DFT results

Crystal  Method  Remark  Rh-P distance in the transition state (breaking bond) [Å]  Magnitude of the transition state's imaginary frequency (rigid slab) [cm-1]  Net Bader charge on the adsorbate in the transition state [e]  Zero-point correction to the forward barrier [eV]
surface reaction Rh(PF$_{3}$)$_{3}$(a) → Rh(PF$_{3}$)$_{2}$(a) + PF$_{3}$(a) on Si-terminated MnP-structured RhSi(011) (axes b < a < c)  rev-vdW-DF2  -  3.50  37  -0.41  -0.02
the reaction Rh(PF3)2* → Rh(PF3)* + PF3* on Al/Rh-terminated RhAl(110)  rev-vdW-DF2  an earlier saddle may be higher  2.85  70  -1.09  -0.03